Calculated properties

amorphous InGaZnO_x (In/Ga/Zn molar ratio 5/1/6), O atom (bonded to 2 In and 2 Zn; 3.60 Å from the defect) at interstitial H (charge +1; as a hydroxyl; nearest metals Ga at 2.6 Å, In at 2.7 Å, In at 2.8 Å, In at 2.9 Å and Zn at 3.3 Å) / HSE06 on r2SCAN geometries (remark: such values missed their lab check; a learned potential made the glass; the sign means little, as η is near 1) / oxygen-17 quadrupolar coupling C_Q: -2.98 MHz